{"formula": "bare Co(0001)", "case": "surface Co atom (bonded to 9 Co, and to C of the adsorbate; 0.1 Å above the adsorbate-free surface's top heavy atom; one of 2 alike) beside the adsorbed product of the step OMe* → O* + CH3* (earlier: OMe is adsorbed alone), coverage 1.19 per nm²", "xc": "r2SCAN ΔSCF on r2SCAN+rVV10 geometries", "remark": "its calibration, in a metal, may not carry over; the product may have lower forms; about the mean of a spin-split line", "core-level Co 2p3/2 binding energy (from the Fermi level, calibrated to one measured line) [eV]": 778.33}
{"formula": "ZrN/Ga0.67Sc0.33N/ZrN stack in short circuit ((0001)-oriented wurtzite film, N-terminated (111) electrodes)", "case": "8 cation planes thick, ordered alloy with zigzag chains of the rarer cation, rock-salt ZrN strained to fit the film, abrupt single-domain model", "xc": "r2SCAN+rVV10", "remark": "not checked against measurements", "mean out-of-plane polar cation-anion offset in the bulk [Å]": 0.58}
{"formula": "amorphous In-Zn mixed oxide with a molar In-to-Zn ratio of 1:3", "case": "Zn atom (bonded to 4 O; 2.57 Å from the defect) at interstitial H (charge +1; as a hydroxyl; nearest metals Zn at 2.4 Å, Zn at 2.4 Å, Zn at 2.6 Å, In at 2.6 Å and In at 2.9 Å)", "xc": "r2SCAN", "remark": "not checked against measurements; a learned potential made the glass; without the cell's charged background, about 0.2 eV higher per unit of positive charge; with the core hole its sign may differ", "initial-state Zn 1s binding-energy shift (relative to its element's mean in the defect-free film) [eV]": 0.12, "initial-state Zn 1s binding-energy shift (relative to the same atom without the defect) [eV]": 0.02}
{"formula": "amorphous In-Ga oxide (In:Ga = 1:5)", "case": "O atom (bonded to 1 In and 2 Ga; 3.76 Å from the defect) at an O vacancy holding one H (charge -1; as H on metal; the missing O was bonded to 1 In and 2 Ga; nearest metals Ga at 1.3 Å, Ga at 1.8 Å, In at 2.4 Å, Ga at 3.1 Å and Ga at 3.6 Å)", "xc": "r2SCAN", "remark": "not checked against measurements; a learned potential made the glass; the structure isn't a minimum in HSE06; it may ionize in a larger cell; metals trap two of the electrons, and in HSE06 such forms are almost never as stable as charge +1; without the cell's charged background, about 0.2 eV higher per unit of positive charge; with the core hole its sign may differ", "initial-state O 1s binding-energy shift (relative to its element's mean in the defect-free film) [eV]": -0.02, "initial-state O 1s binding-energy shift (relative to the same atom without the defect) [eV]": -0.10}
{"formula": "niobium nitride (Nb2N)", "sg": "P-31m, #162", "case": "Be hopping between interstitial positions", "xc": "PBEsol on r2SCAN geometries", "remark": "not checked against measurements", "migration barrier (within the (001) plane) [eV]": 2.05, "migration barrier (in all three dimensions) [eV]": 3.03, "solution energy at the highest saddle (against bulk Be) [eV]": 4.09}
{"formula": "polar orthorhombic (Pca21) Hf0.25Zr0.75O2 with Sr on 6.25% of the cation sites and compensating vacancies on 3.12% of the O sites", "case": "stress-free, one quasi-random Zr23Hf7Sr2O62 cell, uniform polarization reversal with oxygen crossing the cation planes, through Pbcm", "xc": "HSE06 on r2SCAN+rVV10 geometries", "calculated band gap (at the transition state) [eV]": 4.88}
{"formula": "clean diamond(100)-(2×1) surface with symmetric dimers", "case": "C atom (in C2H5S; bonded to 3 H and C) of reacted EtSH (split into C2H5S (on C) and H (on C)), coverage 0.99 per nm²", "xc": "HSE06 ΔSCF on r2SCAN+rVV10 geometries", "remark": "not checked against measurements; other products may be lower", "core-level C 1s binding-energy shift (relative to C bonded to 3 H and C in gaseous EtSH) [eV]": -0.58}
{"formula": "α-quartz SiO2", "case": "Sn substituting for Si neighboring Al substituting for Si, net spin 1 μB at charge 0 and 0 μB at charge -1", "xc": "DD-r2SCAN", "remark": "the pair isn't bound at some charges; from an extrapolated curve; such barriers missed their lab check, and real ones can be far lower", "classical capture barrier from the configuration-coordinate curves (hole capture at charge -1) [eV]": 0.78}